12.5% Ce-substituted monoclinic HfO₂, P21/c, with dopant layers occupying successive neighbouring cation planes perpendicular to c of the polar phase (supercell of Hf₂₈Ce₄O₆₄, σij = 0 for all components) was studied in DFT-r2SCAN (remark: not checked against measurements), where its energy relative to the polar orthorhombic Pca2_1 phase equals -31.4 meV per formula unit. P42/mnm SnO₂ with [Mo_Sn] = 1.7×10²¹ cm⁻³ (6.25% of Sn sites) (non-SOC calculation, ordered array of neutral impurities, host at its undoped r2SCAN lattice constants) was studied in TASK on r²SCAN geometries (remark: not checked against measurements; one dopant per cell can't show mixed charge states), where its host-band free-carrier count per dopant equals 0.00. Within rev-vdW-DF2//r²SCAN+rVV10, the etch step (*Si)SiF3 + F(g) → *Si• + SiF4(g) (F• breaking the last Si-Si back bond; once the site has reacted with 2 F2) on Si₀.₅Ge₀.₅(100)-(2×1), with one F on each dimer atom (Si site, starting bond distances to F/F/F/Si = 1.56/1.59/1.60/2.34 Å, 1.22 nm² cell) (remark: r2SCAN+rVV10 missed its lab check on barriers; its electronic state is in doubt; no saddle was found; one random arrangement of the alloy; semilocal DFT tends to lower or remove radicals' barriers) is found to have an overall barrier height with desorption, max(Ej − Ei) for state j after state i of 0.42 eV. Within DFT-r2SCAN, nitrogen incorporated in place of oxygen in an amorphous In-Ga-O network (In-to-Ga ratio of 1 to 5) (site: O, original coordination: 2 Ga (1.87, 1.94 Å) + 1 In (2.16 Å), Fermi level: CBM, reference states: ½N₂ and ½O₂) (remark: a learned potential made the glass; not checked against measurements, and a related check on crystals missed; one site in one model; includes a lasting rearrangement of the glass) is found to have an energy of formation for charge state +1 of 5.71 eV. Within DFT-PBEsol, Y-substituted polar orthorhombic Hf₀.₅Zr₀.₅O₂ with Y on 6.25% of cation sites and 1.56% of the O sites vacant to compensate it (film orientation (111), biaxial strain -2%, one Hf₁₅Zr₁₅Y₂O₆₃ SQS, switching path: uniform, via tetragonal) (remark: the same calculation in r2SCAN+rVV10 missed its lab check; real films switch at far lower fields) is found to have an Ec (intrinsic, max. path slope, forward) of 8.1 MV/cm and an intrinsic coercive field for backward switching, from the steepest slope of the energy path of 7.4 MV/cm. The (7 7 2̄) free surface of tungsten (space group Im3̄m) (off-cut from (110), not reconstructed) was studied in DFT-PBEsol (remark: not checked against measurements), where its work function φ equals 4.6 eV. Within ωB97M-V/C-PCM//B3LYP-D4 with no outer waters and a literature proton hydration energy, [Cr(HO₂)(H₂O)₅]²⁺(aq) ⇌ [Cr(HO₂)(OH)(H₂O)₄]⁺(aq) + H⁺(aq) (ligand, in any protonation state: peroxide) (remark: the same calculation in ωB97M-V/SMD missed its lab check) is found to have a negative base-10 logarithm of the acid dissociation constant at 25 °C of -4.3. Within DFT (LDA), a (100) superlattice of rutile TiO2 and HfO2 (3 and 1 cation planes in turn, stress-free, space group P2) (remark: not checked against measurements) is found to have a calculated band gap of 2.1 eV. Within DFT-r2SCAN, germanium replacing boron at the intrinsic stacking fault on the (111) plane in boron nitride (space group F4̄3m) (charge state +1) (remark: not checked against measurements) is found to have a dopant segregation energy at the site closest to the fault plane, taken from the side of the polar fault with the lower dopant energy, negative values meaning segregation is favored of -0.242 eV. rutile TiO₂ with 1 Ti replaced by Mg and 2 by Ta in a supercell of 16 formula units (minimum-energy configuration among those examined, no residual stress, sp. gr. Cm) was studied in HSE06 on r²SCAN+rVV10 geometries (remark: not checked against measurements; the rutile cell can't hold a distortion that may lower it), where its calculated band gap equals 3.4 eV. Within one-shot HSE06 on r²SCAN+rVV10 orbitals and geometries, a freestanding anatase-phase (I41/amd) TiO₂ nanosheet with (110) faces and 12 cation layers (H₂O coverage of 1 per 25 Å² on each side) (remark: not checked against measurements; sensitive to the arrangement of H; the k-mesh can miss a band edge) is found to have a two-surface average ionization energy (IE) of 8.48 eV. the product complex of the gas-phase abstraction WH2Cp2 + OH → WHCp2 + H2O (doublet state) was studied in ωB97X-D3(BJ), where its S − ΣS(free reactants) at 298 K, 1 bar equals -101.2 J/(mol K), its total Hirshfeld charge of the reactant 1 fragment equals 0.19 e and its net spin population on the first reactant fragment equals 1.00. the gas-phase EI fragmentation B₂H₆ + e⁻ → [BH₃]⁺ + BH₃ + 2e⁻ was studied in PBE0-D3(BJ)//ωB97X-D3(BJ) (remark: not checked against measurements), where its thermodynamic threshold energy at 0 K equals 13.63 eV. Within LAK on r²SCAN geometries, a Ga atom (bonded to 5 O; 3.67 Å from the defect) at an O vacancy holding two H (charge 0; as two H on metals; the missing O was bonded to 1 In and 2 Ga; nearest metals Ga at 2.1 Å, Ga at 2.4 Å, In at 2.5 Å, Ga at 2.9 Å and Ga at 3.3 Å) in amorphous mixed oxide of indium, gallium and zinc in the atomic proportions 1:4:1 (remark: such values missed their lab check; a learned potential made the glass) is found to have a ⁷¹Ga quadrupole coupling C_Q (eQV_zz/h) of -12.8 MHz. Sb-substituted polar orthorhombic Hf₀.₅Zr₀.₅O₂ with Sb on 12.5% of cation sites and 3.12% of the O sites vacant to compensate it (zero stress, single Hf₁₄Zr₁₄Sb₄O₆₂ SQS, single domain, axis 1 ∥ long axis, axis 3 ∥ P (fluorite reference)) was studied in DFT-PBEsol (remark: not checked against measurements; uncertain, as one strain is very soft), where its piezoelectric coefficient d31 equals -5.5 pm/V, its piezoelectric coefficient d32 equals -3.0 pm/V, its piezoelectric coefficient d15 equals -12.8 pm/V and its piezoelectric coefficient d24 equals 9.2 pm/V. Within HSE06 + Boltzmann transport with a constant mean free path, ZrNiGa intermetallic (space group P6̄2m) (structure optimized with r2SCAN) (remark: not checked against measurements) is found to have an orbital contribution to the transverse MR ratio (3-axis avg., B·λ = 100 T·nm) of 0.53 %, an orbital contribution to the transverse MR ratio (3-axis avg., B·λ = 1000 T·nm) of 34 %, an orbital contribution to the longitudinal magnetoresistance at Bλ = 100 T nm, averaged over x, y and z of 0.32 % and an orbital contribution to the longitudinal magnetoresistance at Bλ = 1000 T nm, averaged over x, y and z of 19 %.